Task: estimate the transition-state theory on ωB97M-V//r²SCAN+rVV10 result for HfCl4 adsorbed on a full inhibitor layer of methanesulfonic acid (bound by MeSO3H + OH* → CH3SO3* + H2O; 3.4 per nm²) on amorphous SiO2 with 4.1 OH per nm² (1.45 nm² cell) (remark: not checked against measurements; one patch of a glass that a learned potential made; the slab has a lower form; with estimated vibrations).
Answer: Arrhenius parameter Ea of molecular desorption at 250 °C 1.47 eV, common logarithm of k_des in s⁻¹ for the molecularly adsorbed species leaving intact at 150 °C 1.2, common logarithm of k_des in s⁻¹ for the molecularly adsorbed species leaving intact at 250 °C 4.6 and common logarithm of k_des in s⁻¹ for the molecularly adsorbed species leaving intact at 350 °C 6.8